| crystal | symmetry | case | experiment | method | remark | result |
|---|---|---|---|---|---|---|
| tetragonal WO3 | P4/ncc | (100) surface, 7.9 Å film | WO3 (P21/c): electron affinity 6.4 eV | r²SCAN | - | electron affinity χ 6.46 eV |
| trigonal BaCd2SbBi | P3m1, No. 156 | (11-20) slab, 4.9-Å-thick slab | - | revPBE | - | electron affinity χ 2.51 eV |
| monoclinic Zn3SiGe2N6 | C2/m, No. 12 | neutral Zn vacancy (site 2 of 2), calculated in a cell of 36 atoms | - | r²SCAN | doubtful: the moment doesn't fit the electron count, so bands are partly filled on this k-mesh | net spin magnetic moment per cell 1.277 μB; largest atomic spin magnetic moment 0.069 μB |
| rhombohedral Zr3Si3N8 | R3, No. 146 | neutral O interstitial, calculated in a cell of 28 atoms | - | GGA-PBEsol | - | greatest distance moved by any host atom 0.785 Å |
| tetragonal Ba3ZrSnO7 | I4mm, No. 107 | neutral O vacancy (next to 1 Sn), 24-atom supercell, referenced to the pure elements | - | GGA-PBE | - | energy of formation 4.32 eV |
| rhombohedral WSiC2 | R3m, No. 160 | - | - | PET-OMat-S (machine-learned potential) | - | lowest zone-center optical phonon frequency (negative if imaginary) 149.8 cm⁻¹ |
| Bi2InSbTe6 | Pm | sheet, 1 layer | - | PBE+D3(BJ) | - | average nearest-neighbor distance ⟨dNN⟩ 3.015 Å; distance between the outermost atomic planes 7.460 Å; cell parameter a 4.297 Å; unit-cell edge length b 7.387 Å |
| W4SeS7 | - | 2D form | - | GGA-PBE | - | calculated largest energy gap near the Fermi level 1.942 eV; calculated occupied-unoccupied gap 1.942 eV |
| hexagonal MoIr | P-6m2, No. 187 | (11-20) slab, 5.5-Å-thick slab | - | GGA-PBEsol | - | surface formation energy 3.35 J/m² |
| tetragonal Pd4SiGe3 | I4mm, No. 107 | - | - | rSCAN | doubtful: it includes the strain energy of another functional's geometry | formation energy -0.36 eV per atom |
| trigonal Co3Ag3Cu3InPd2 | P3m1, No. 156 | - | - | GGA-PBEsol | - | V/N 15.2 Å³ per atom |
| cubic boron nitride | F-43m, No. 216 | Si-on-B substitution, 1 out of 27 | undoped BN (zincblende, F-43m): band gap 6.4 eV (300 K) | GGA-PBE | - | calculated largest energy gap near the Fermi level 4.168 eV; calculated occupied-unoccupied gap 0.000 eV |